DFT-PBE gives the (110) surface plane of CsCl-type PdAl (slab thickness = 8.7 Å) an E_surf of 1.2 J m⁻².